With optB88-vdW, we obtain for zinc incorporated on the gallium sublattice in digallium tetraiodide [#12] (1 in every 8 substituted) (remark: doubtful: it includes the strain energy of another functional's geometry) a substitution energy of 0.56 eV. With r2SCAN, we obtain for a neutral vacancy on the titanium sublattice (site 3 of 3) in SrTi2O5 [#5] (supercell size: 48 atoms) (remark: doubtful: the cell isn't fully relaxed) a net spin moment of the cell of 4 μB and a largest spin moment on one atom of 0.809 μB. Calculations on a neutral vacancy on the arsenic sublattice (site 2 of 4) in In4GaAs4Sb [#44] (supercell size: 30 atoms) with r2SCAN yield a mean outward shift of the defect site's first shell of neighbours of -0.185 Å and a largest shift of a host atom of 0.847 Å. With HSE06, we obtain for Sb substituting for Te (site 3 of 3) in a sheet of HfZr2Se3Te3 (1 in 9) a density of states within about 0.4 eV of the Fermi level of 0.106 states/eV per atom. Calculations on a (010)-oriented surface of Ba3Mg2As4 [#12] (slab thickness = 4.5 Å) with r2SCAN yield an ionization potential of 2.70 eV. With r2SCAN, we obtain for Au substituting for Mg in MgTiF6 [Fm-3m] (1 in 8) a net spin moment of the cell of 1 μB and a largest spin moment on one atom of 0.661 μB. With LDA, we obtain for a neutral vacancy on the tantalum sublattice in TaWSe4 [#187] (pure-element reservoirs, 24-atom supercell) (remark: doubtful: it includes the strain energy of another functional's geometry) a formation energy of 3.86 eV. Calculations on a neutral vacancy on the molybdenum sublattice in WMo2S6 [#8] (pure-element reservoirs, 36-atom supercell) with rev-vdW-DF2 (remark: doubtful: it includes the strain energy of another functional's geometry) yield a formation energy of 6.78 eV. Calculations on HgIn2PbI2Cl2 [#8] with PET-OMat-S+D3(BJ) (machine-learned potential) yield a shear modulus (Hill average) of 6.81 GPa, a Young's modulus (Hill average) of 17.69 GPa, a highest zone-centre vibration of the computed cell of 155.2 cm⁻¹, an energy of mixing from HgIn2PbCl4 and HgIn2PbI4 in the C2/m structure of 7.785 meV/atom, a Poisson's ratio (Hill average) of 0.300 and a longitudinal speed of sound in a polycrystal of 1.996 km/s. Calculations on the (101) surface of TaNb4Ge3 [I4/mcm] (9.1 Å film) with PBEsol yield a density of states within about 0.2 eV of the Fermi level of 0.633 states/eV per atom. Calculations on gallium incorporated on the zinc sublattice in ZnInPS [#160] (1 in every 7 substituted) with PBEsol (remark: doubtful) yield a calculated widest gap near the Fermi level of 0.314 eV. With PBEsol, we obtain for the (110) surface of Mg3ScNi4 [P4/mmm] (10.9 Å film) a surface energy of 1.41 J/m2. Calculations on Hf2CSi [#194] with HSEsol yield a density of states within about 0.4 eV of the Fermi level of 0.292 states/eV per atom. With r2SCAN, we obtain for Bi6Sb4SeS [C2/m] a volume of 30.4 Å³/atom. Calculations on a (11-20)-oriented surface of Nb2BAs [#194] (slab thickness = 5.0 Å) with PBEsol yield a calculated band gap of 0.00 eV. With HSE06, we obtain for Cd5STe4 [I-4m2] a volume of 33.2 Å³/atom. Calculations on nitrogen incorporated on the carbon sublattice in HfTa2AlC2 [#194] (1 in every 16 substituted) with r2SCAN yield a lattice constant a of 3.138 Å, a lattice constant c of 19.22 Å, a mean distance from the doped site to its 6 nearest neighbours of 2.242 Å and a change in volume per atom of -0.340 %. Calculations on La2Rh2Au [P4/mbm] with SevenNet-l3i5 (machine-learned potential) yield an elastic constant C44 of 11.26 GPa, a Poisson's ratio (Hill average) of 0.416, a longitudinal speed of sound in a polycrystal of 3.289 km/s, a transverse speed of sound in a polycrystal of 1.249 km/s and an elastic Debye temperature of 148.8 K. Calculations on platinum incorporated on the cobalt sublattice in C15 TiCo2 [#227] (1 in every 16 substituted) with AM05 (remark: doubtful: it includes the strain energy of another functional's geometry) yield a substitution energy of -0.32 eV. With PBEsol, we obtain for gallium incorporated on the molybdenum sublattice in tetragonal barium molybdate(VI) (dopant: Ga, 12.5%) a net spin moment of the cell of 3 μB and a largest spin moment on one atom of 0.588 μB. Calculations on a neutral vacancy on the selenium sublattice (site 2 of 2) in Pb4Se3Te [#139] (supercell size: 32 atoms) with r2SCAN yield a mean outward shift of the defect site's first shell of neighbours of -0.040 Å and a largest shift of a host atom of 0.120 Å. With LDA, we obtain for a (010)-oriented surface of orthorhombic MnCoGe (slab thickness = 3.7 Å) (remark: doubtful: it includes the strain energy of another functional's geometry) a surface energy of 2.31 J/m2. Calculations on a (111)-oriented surface of VCo3 [#221] (slab thickness = 4.0 Å) with MEAM (force field) yield a surface energy of 2.05 J/m2. Calculations on a neutral vacancy on the aluminum sublattice (site 1 of 2) in defect chalcopyrite cadmium aluminum sulfide (supercell size: 35 atoms) with LDA yield a net spin moment of the cell of 1 μB and a largest spin moment on one atom of 0.206 μB.